We ran rev-vdW-DF2 on CHNH2* → CNH2* + H* on the Al-terminated D0₂₃ ZrAl3(110) surface (remark: this method missed its lab check) and found that its activation barrier from the adsorbed reactant is 0.87 eV.
When the surface reaction Si3H8* → SiH3SiHSiH3* + H* over NiSi(111) (Ni/Si termination) at an acac coverage of 1.9 per nm² (1.54 nm² cell, acac: acetylacetonate) is calculated with RPBE//rev-vdW-DF2 (remark: an adsorbed state may be short-lived; the reactant is unbound in this method, so this means little), the activation barrier from the adsorbed reactant is 0.41 eV.
We ran rev-vdW-DF2 on Ni(CO)2* dissociation to Ni(CO)* + CO* on NiAl(100)-Al (remark: this method missed its lab check) and found that its activation barrier from the adsorbed reactant is 0.73 eV.
We ran r2SCAN+rVV10//rev-vdW-DF2 on MoO2I2* dissociation to MoO2I* + I* on CH3/Mo(110) with 7.1 CH3 species/nm² (periodic surface cell of 1.12 square nanometres) (remark: the same calculation in rev-vdW-DF2 missed its lab check on clean surfaces' barriers; the barrier may be too high, as the path starts above the reactants' lowest state; the saddle has no imaginary mode on a rigid slab; DFT didn't follow the whole path) and found that its activation barrier from the adsorbed reactant is 0.98 eV, its energy of the transition state relative to the gas-phase reactant is -2.99 eV and its energy of the transition state less that on the clean surface, both relative to the gas is 3.63 eV.
We ran r2SCAN+rVV10//rev-vdW-DF2 on the elementary step N2H4* → NH2NH* + H* on Cl-covered Ir(111) with 7.8 preadsorbed Cl atoms per nm² (periodic surface cell of 1.03 square nanometres) (remark: the same calculation in rev-vdW-DF2 missed its lab check on clean surfaces' barriers; the layer rearranges into a higher form than its reference, and a lower one may exist; the barrier may be too high, as the path starts above the reactants' lowest state; the search may have missed a lower arrangement of the layer) and found that its activation barrier from the adsorbed reactant is 1.86 eV.
We ran rev-vdW-DF2 on the reaction Rh(acac)(cod)* → Rh(CH3C(O)CHC(CH2)O)(cod)* + H* on Rh(100) (acac: acetylacetonate, cod: 1,5-cyclooctadiene) (remark: this method missed its lab check) and found that its activation barrier from the adsorbed reactant is 0.57 eV and its energy of the transition state relative to the gas-phase reactant is -2.70 eV.
When the reaction Cu(iPr-amd)* → Cu* + iPr-amd* on Al-terminated θ-CuAl2(001) precovered with 1.1 iPr-amd per nm² (1.83 nm² cell, iPr-amd: N,N'-diisopropylacetamidinate) is calculated with rev-vdW-DF2 (remark: this method missed its lab check on clean surfaces' barriers; the barrier may be too high, as the path starts above the reactants' lowest state; the saddle has no imaginary mode on a rigid slab; the surface itself rearranges; the layer rearranges into a higher form than its reference, and a lower one may exist), the activation barrier from the adsorbed reactant is 1.10 eV, the energy of the transition state relative to the gas-phase reactant is -3.32 eV and the energy of the transition state less that on the clean surface, both relative to the gas is 0.38 eV.
We ran optB88-vdW//rev-vdW-DF2 on the surface dissociation step SiI3CH2CHCH2* + * → SiI2CH2CHCH2* + I* on Co/Si-terminated CoSi2(110) (remark: the same calculation in rev-vdW-DF2 missed its lab check) and found that its activation barrier from the adsorbed reactant is 0.64 eV and its energy of the transition state relative to the gas-phase reactant is -1.19 eV.